First-principles data

According to r2SCAN meta-GGA, the I2 stacking fault on (0001) in a random wurtzite Zn0.833Mg0.167O alloy (without segregation) (remark: this method missed its lab check) has an excess energy of the fault per unit area of 87.3 mJ/m².

At the rev-vdW-DF2 level, the reaction CH3CH(CH3)NCHCH* → CH3CH(CH3)N* + C2H2* on Ni/Si-terminated NiSi(111) (remark: this method missed its lab check; the surface itself rearranges) shows an intrinsic activation energy of the surface step, from the adsorbed reactant of 1.34 eV.

At the r²SCAN + a Boltzmann size-effect model level, B2 NiAl (space group Pm-3m, No. 221) ((111) single crystal, transport along [10-1], fully diffuse surface scattering (p = 0)) (remark: not checked against measurements; its bulk resistivity comes from a calculation that missed its lab check) shows a resistivity at 295 K for a film thickness of 5 nm of 13.8 micro-ohm cm, a resistivity at 295 K for a film thickness of 10 nm of 9.67 micro-ohm cm and a resistivity at 295 K for a film thickness of 20 nm of 7.50 micro-ohm cm.

At the r²SCAN-D4//ωB97X-D3(BJ) level, the gas-phase dissociative ionization e⁻ + MoO2Cl(OEt) → MoO2(OEt)⁺ + Cl + 2 e⁻ (remark: not checked against measurements) shows a thermodynamic threshold energy at 0 K of 12.80 eV.

According to ωB97M-V//ωB97X-D3(BJ), the gas-phase dissociative electron attachment e⁻ + ZnEtBr → ZnEt⁻ + Br (remark: not checked against measurements) has a thermodynamic threshold energy at 0 K of 3.25 eV.

According to DLPNO-CCSD(T)/CBS//B3LYP-D4 plus ωB97M-V/SMD solvation, aqueous Si-N acid hydrolysis of Si(NH2)(OH)2-NH2 (SiN cluster model) with H3O⁺ (1 M etchant, 3 more waters treated explicitly, associative channel) (remark: this method missed its lab check; ωB97M-V's Si-N barriers are far below those from measured etch rates) has a Gibbs free energy barrier at 25 °C (largest rise from the reactants or any preceding minimum) of 32.9 kJ/mol and a log10 of the per-bond transition state theory rate in s⁻¹ at 25 °C in 1 M etchant of 7.0.

At the r²SCAN+rVV10 level, the reaction B-O + H2 → B-H + H-O of one molecule with one B-O bond in borophosphosilicate glass (Si28B6P4O75, B:P:Si = 3:2:14) (attack on the B of one BO3 unit, at a 1.36 Å bond selected for a low-lying product, leaving O shared by 1 B and 1 Si at an angle of 149°) (remark: this method missed its lab check on reaction energies; the glass is a bond-switching model; other bonds change too) shows a ΔrE relative to the infinitely separated molecule and glass, negative if exoergic of 0.38 eV.

At the PBEsol on rescaled r²SCAN geometries level, a free-standing 3.02 nm thick (0001) film of MoP (space group P-6m2) (19 atomic layers, both faces Mo-terminated) (remark: this method missed its lab check on elements' work functions) shows a WF of 4.17 eV.

At the r²SCAN+rVV10 level, a C atom (bonded to 3 H and Si; C-Si 1.84 Å) of intact adsorbed SiMe2(NMe2)2 on dried amorphous SiO2 substrate with exposed, strained silicon sites and 1.4 × 10¹⁴ free OH groups per cm² (adsorbate coverage of 0.69 per nm²) (remark: one small patch, and a learned potential made the glass; the surface is metastable, as it has a lower form) shows a bond distance R(C–H) of 1.09 angstrom and a z coordinate relative to the highest non-hydrogen atom of the slab without adsorbate of -0.3 angstrom.

According to scalar-relativistic CCSD(T), a free pair of neutral molybdenum and rhodium atoms (lowest-lying state found, central collision (b = 0), energy in the centre-of-mass frame) (remark: not checked against measurements; less sure, as one determinant describes the pair poorly) has a classical turning point at 1 eV of 1.704 angstrom, a classical turning point at 3 eV of 1.639 angstrom and a classical turning point at 300 eV of 0.908 angstrom.

According to B2GP-PLYP-D3(BJ)//ωB97X-D3(BJ), the gas-phase dissociation PHMe2 → PHMe + CH3 (remark: not checked against measurements) has a dissociation energy at 0 K of 2.97 eV.

At the ωB97M-V//ωB97X-D3(BJ) level, the gas-phase dissociative electron attachment e⁻ + CH2=CF → CF + CH2⁻ (parent molecule: 1-fluorovinyl radical) (remark: not checked against measurements) shows a thermodynamic threshold energy at 0 K of 4.67 eV.

According to r2SCAN meta-GGA, an O atom (bonded to 2 In and 1 Zn; 3.52 Å from the defect) at an O vacancy (charge +2; the missing O was bonded to 4 In; nearest metals In at 2.0 Å, In at 2.1 Å, In at 2.3 Å, In at 2.6 Å and In at 3.4 Å) in a-In-Zn-O (cation ratio In:Zn = 2:1) (remark: such values missed their lab check; a learned potential made the glass) has a C_Q (e²qQ/h) of ¹⁷O of 5.04 MHz and a η (EFG) of 0.14.

According to rev-vdW-DF2, NH3 adsorbed on Rh(211) has a vibrational zero-point energy change accompanying adsorption of 0.1 eV, a q_ads (Bader) of 0.18 e, a work-function difference between the surface with and without the adsorbate, one adsorbate per 1.07 nm² of -0.87 eV and an upper end of the adsorbate's harmonic vibrational spectrum of 3454 cm⁻¹.

At the HSE06 hybrid DFT level, P21/c-phase ZrO2 with 6.25% Ce on cation sites, the dopants filling adjacent cation planes in turn, with the plane normal along the polar phase's b axis (variable-cell relaxation to zero stress, Zr30Ce2O64 supercell) (remark: not checked against measurements) shows a pseudocubic lattice parameter, shortest axis of 5.178 angstrom, a middle pseudocubic lattice parameter of 5.212 angstrom and a max(apc, bpc, cpc) of 5.350 angstrom.

At the r2SCAN meta-GGA level, Si_Ni at the NiAl(110)/α-quartz SiO2(0001) coincidence interface with O-terminated SiO2 (most stable solute position, Γ = 1/1.74 atoms/nm², 15:8 interface supercell, twisted by 30°, SiO2 lattice strained 2.9% and 0.8%) (remark: an idealized interface, with no sites tried inside the SiO2; the partner has distorted) shows a shortest Si-Ni distance from the solute of 2.32 angstrom, a shortest Si-Al distance from the solute of 2.65 angstrom, a net atomic charge of the Si solute (Bader) of -0.18 e and a Voronoi volume of the Si solute of 15.2 Å3.

According to r²SCAN+rVV10, a freestanding (011)-oriented HfO2 thin film 8 cation layers thick, cut from the ferroelectric orthorhombic Pca2_1 phase (polar axis along c, 1×2 cell, F⁻ adsorption on the positive face and F-for-O substitution on the negative face, 3 of each per 74 Å² cell) (remark: not checked against measurements; includes the effect of the field from its faces' net charge; it may have no barrier to the lower form; only metastable) has a half the slab's total excess 2D stress along the 5.22 Å lattice vector (tensile positive) of -1.06 N/m, an excess in-plane normal force per unit width per face perpendicular to the 5.22 Å cell edge (positive in tension) of 3.67 N/m and an excess shear stress abs(σ12) per slab surface (axis 1 along the 5.22 Å lattice vector) of 0.37 N/m.

At the ωB97M-V//ωB97X-D3(BJ) level, the exchange reaction SiH2Cl2(g) + AlH3(g) → SiH3Cl(g) + AlH2Cl(g) (remark: not checked against measurements) shows an enthalpy change from reactants to products at 298 K of -68.6 kJ/mol, a reaction Gibbs free energy (T = 100 °C, p = 1 bar) of -72.2 kJ/mol, a reaction Gibbs free energy (T = 200 °C, p = 1 bar) of -73.1 kJ/mol, a reaction Gibbs free energy (T = 300 °C, p = 1 bar) of -74.0 kJ/mol and a reaction Gibbs free energy (T = 400 °C, p = 1 bar) of -74.8 kJ/mol.

At the RPBE//rev-vdW-DF2 level, N(CH3)2 ligand loss from adsorbed Al(N(CH3)2)(acac) giving surface-bound Al(acac) and N(CH3)2 species on CoAl(110) (Al/Co-terminated) (acac: acetylacetonate) (remark: this method puts whole depositions too far uphill) shows a surface reaction energy ΔE, each adsorbate in its own cell of 0.37 eV.

At the rev-vdW-DF2 level, SiH on Si-terminated CoSi2(111) (remark: this method missed its lab check) shows an E_f (vs. SiH4(g), H2(g)) of -0.69 eV.

At the ωB97X-D3(BJ) level, gaseous AsO2(OH) (name: hydroxodioxoarsenic) shows a shortest distance from the central arsenic atom to a ligand oxygen atom of 1.595 angstrom, a center-to-ligand d_max(As–O) of 1.728 angstrom, a θ_min(O–As–O) of 112 deg and a largest ∠O–As–O of 136 deg.

At the HSE06-D3(BJ)//r²SCAN+rVV10 level, the etch step (*Ge)2SiF2 + HF(g) + H2O(g) → (*Ge)SiF3 + *GeH + H2O(g) (HF breaking the Si-Ge back bond, with H2O as the proton's relay; once the site has reacted with 1 HF) on Si0.5Ge0.5(100)-2×1 capped with one H per dimer atom (Si site, starting bonds (Å): F 1.60, F 1.60, Ge 2.37, Ge 2.37, cell 1.22 nm²) (remark: r2SCAN+rVV10 missed its lab check on barriers; a higher saddle may lie on the way; one random arrangement of the alloy; the saddle covers only a later part of the step; the saddle covers only part of the step) shows a reverse activation energy from the adsorbed products of 1.48 eV.

At the scalar-relativistic PBE0 level, a free pair of neutral zinc and barium atoms (ΔE = E_pair − ΣE_atom, lowest electronic state identified) (remark: not checked against measurements) shows a pair potential V(r) at r = 1.3 Å of 51.65 eV, a pair potential V(r) at r = 1.4 Å of 35.62 eV, a pair potential V(r) at r = 1.5 Å of 24.84 eV, a pair potential V(r) at r = 1.6 Å of 17.53 eV, a pair potential V(r) at r = 1.8 Å of 9.086 eV and a pair potential V(r) at r = 2 Å of 4.943 eV.

According to HSE06 + Boltzmann transport with a constant mean free path, orthorhombic TaNi3 (DFT-r2SCAN optimised structure, a0 < c0 < b0) (remark: the same calculation in r2SCAN missed its lab check; so anisotropic that a polycrystal's value can lie far from the mean) has a low-field Hall coefficient R0 for H ∥ a at T = 295 K of 2.49 ×10⁻¹⁰ m³/C, an ordinary Hall effect (OHE) coefficient in a weak b-axis magnetic field at 295 K (negative for electrons) of -0.369 ×10⁻¹⁰ m³/C, a low-field ordinary RH (295 K, H ∥ c) of 0.147 ×10⁻¹⁰ m³/C and a direction-averaged initial slope dρ_H/dB of the ordinary Hall resistivity at 295 K (negative if electron-like) of 0.757 ×10⁻¹⁰ m³/C.

According to r²SCAN+rVV10, single Co atom on freestanding pristine monolayer 1T-HfS2 (at the transition state for crossing the sheet) has an absolute out-of-plane displacement from the sheet mid-plane of 0.62 angstrom, a Bader charge of Co of 0.27 e, a local magnetic moment on the Co atom from Hirshfeld partitioning of 1.32 μB, a net magnetic moment (spin) of 1 μB, a shortest Co–S distance d_min of 2.18 angstrom and a shortest Co–Hf distance d_min of 2.37 angstrom.

At the r²SCAN+rVV10 level, O-deficient, Ca-doped monoclinic HfO2 (P21/c), 3.12% of cation sites holding Ca and 1.56% of O sites empty for charge neutrality (lattice-matched to the polar phase's (001) plane under 0% biaxial strain, own minimum-energy orientation, cation disorder from a single Hf31CaO63 SQS) shows an average Bader charge of Ca of 1.57 e, an average Bader charge of Hf of 2.72 e and an average Bader charge of O of -1.36 e.

According to transition-state theory on r²SCAN+rVV10, an isolated Mn atom on a single WSe2 layer (remark: this method missed its lab check on barriers) has a single-path hopping rate in the most favorable direction at 25 °C of 2.3e+10 s⁻¹ and a single-path hopping rate in the most favorable direction at 100 °C of 6.3e+10 s⁻¹.

At the scalar-relativistic Hartree-Fock level, a free pair of neutral nickel and hafnium atoms (unrestricted formalism, lowest electronic state obtained) (remark: unlike r2SCAN's) shows a net number of unpaired electrons at 1.6 Å of 0.00 and a net number of unpaired electrons at 1.8 Å of 0.00.

According to transition-state theory on r²SCAN+rVV10, MoF6 adsorbed on bare amorphous Al2O3 (1.11 nm² cell) (remark: one patch of a glass that a learned potential made; the adsorbed molecule has a nearly broken bond) has an Arrhenius activation energy of molecular desorption at 250 °C of 2.52 eV, a log10(ν_des / s⁻¹) for desorption of the intact molecule at 250 °C of 17.9, a 150 °C rate constant for desorption as the intact molecule, as log10(k/s⁻¹) of -12.1, a 250 °C rate constant for desorption as the intact molecule, as log10(k/s⁻¹) of -6.3, a 350 °C rate constant for desorption as the intact molecule, as log10(k/s⁻¹) of -2.4 and a 450 °C rate constant for desorption as the intact molecule, as log10(k/s⁻¹) of 0.3.

At the r²SCAN-D4//ωB97X-D3(BJ) level, the gas-phase dissociative electron attachment e⁻ + tBuF → CH3CF(CH2)CH3 + H⁻ (parent molecule: tert-butyl fluoride) (remark: not checked against measurements) shows a thermodynamic threshold energy at 0 K of 3.48 eV.

At the r²SCAN + transition-state theory level, oxygen vacancy (V_O) in amorphous indium gallium zinc oxide with In:Ga:Zn = 2:3:1 (sample #7, 174 atoms) (remark: a learned potential made the glass; not checked against measurements; a lower path may be missing) shows a log₁₀(D / cm² s⁻¹) in charge state +2 at 100 °C of -21.0, a log₁₀(D / cm² s⁻¹) in charge state +2 at 200 °C of -16.8, a log₁₀(D / cm² s⁻¹) in charge state +2 at 300 °C of -14.1 and a log₁₀(D / cm² s⁻¹) in charge state +2 at 400 °C of -12.2.

At the ωB97M-V//r²SCAN+rVV10 level, the etch step *La + *OH + HBr(g) → *La-Br + H2O(g) (HBr turning OH into H2O) on hydroxylated hexagonal La2O3(0001), with 10.0 OH per nm² (1.20 nm² cell) (remark: not checked against measurements; a better way to the gas may need less; a higher saddle may lie on the way; a lower path may exist; the saddle covers only a later part of the step; the saddle may be that of another motion; the surface has many forms, and lower ones may exist; the surface is metastable, as it has a lower form) shows an overall barrier including desorption (largest rise from any state to a later one) of 0.86 eV.